Calculated properties

aluminium antimonate (AlSbO$_{4}$) [I4$_{1}$md, No. 109] by HSE06 -> calculated E$_{g}$ (direct) 3.57 eV, mass per unit volume 5.79 g/cc, decomposition energy (negative if stable) -109 meV atom⁻¹
Li2CuVS4 [P-42m] by HSE06 -> calculated E$_{g}$ (direct) 2.66 eV
GeO2 [Pbca] by r²SCAN -> calculated E$_{g}$ (direct) 2.93 eV [expt.: GeO2 (rutile, P42/mnm): optical gap = 5.35 eV (direct-allowed transition)]
ZnLaPO [R-3m, No. 166] by HSE06 -> calculated E$_{g}$ (direct) 1.99 eV, mass per unit volume 5.64 g/cc, decomposition energy (negative if stable) -106 meV atom⁻¹ [expt.: ZnLaPO (P4/nmm): band gap = 1.5 eV (approximate)]